DFT results

transition-state theory on rev-vdW-DF2//r2SCAN+rVV10 run on (101) surface of α-cristobalite SiO2 with 4.9 Q³ silanols per nm², reaction In-O-H* + Sn(NMe2)4 → In-O-Sn(NMe2)3* + HNMe2 (next cycle's ligand exchange; following O-H* + InMe3 → O-InMe2* + CH4 and then O-InMe2* + H2O → O-InMe(OH)* + CH4 and then O-InMe(OH)* + H2O → O-In(OH)2* + CH4; the grafted In is bonded to one O and one OH of the surface), periodic cell with a 1.63 nm² cross section (remark: r2SCAN+rVV10 missed its lab check on barriers; a barrierless path may exist; a higher saddle may lie on the way; a lower path may exist; the products lie above the transition state; the starting surface has a lower form) finished: log10 of the first-order rate constant in s⁻¹ for barrier crossing from the adsorbed state at 100 °C = 7.4, log10 of the first-order rate constant in s⁻¹ for barrier crossing from the adsorbed state at 200 °C = 8.6, log10 of the first-order rate constant in s⁻¹ for barrier crossing from the adsorbed state at 300 °C = 9.4, log10 of the first-order rate constant in s⁻¹ for barrier crossing from the adsorbed state at 400 °C = 10.0